Calculations on an Al-for-In substitution (site 1 of 4) in triclinic ordered In₀.₈Ga₀.₂P₀.₄Sb₀.₆ (space group No. 1) (1 of 16 replaced) with HSE yield a computed largest spacing between adjacent energy levels near the Fermi level of 0.339 eV and a computed occupied-unoccupied gap of 0.339 eV.
With r²SCAN, we obtain for monoclinic Sc₄Pb₅Ge₃ (space group No. 8) a formation energy of -0.34 eV atom⁻¹.
Calculations on tetragonal europium dicarbide (space group No. 139) with HISS yield a computed band gap of 0.00 eV.
Calculations on a (100)-oriented monoclinic HfSnSe₂Te₂ surface (space group No. 12) (18.6 Å thick layer) with WC (remark: doubtful: it includes the strain energy of another functional's geometry) yield a surface energy of 0.06 J/m².
Calculations on the (001) surface of Mg2Si (space group Pnma) (12.0 Å film) with GGA-PBEsol yield an E_vac − EF of 3.71 eV.
With vdW-DF-cx, we obtain for a neutral Hf vacancy defect (site 3 of 4) in monoclinic Hf₄SnSe₉Te (space group No. 8) (calculated in a cell of 30 atoms) a computed occupied-unoccupied gap of 0.000 eV.
With HSE, we obtain for a neutral P vacancy defect (site 1 of 4) in monoclinic ordered In₀.₅Al₀.₅P₀.₅Sb₀.₅ (space group No. 8) (calculated in a cell of 32 atoms) a computed occupied-unoccupied gap of 0.000 eV.
Calculations on monoclinic ordered WS₁.₅Te₀.₅ (space group No. 10) with rev-vdW-DF2 yield a hole eff. mass (directional harmonic avg.) of 0.793 m_e, a polycrystalline shear modulus in the Voigt-Reuss-Hill approximation of 37.63 GPa, a Young's modulus (Voigt–Reuss–Hill average) of 91.98 GPa and a Poisson's ratio (Voigt–Reuss–Hill average) of 0.222.